[revTPSS] AgHg3 (space group Cmcm): enthalpy of formation = 0.05 eV atom⁻¹
[r2SCAN+rVV10] CsYSe2 (space group R-3m, #166): bulk modulus = 40 GPa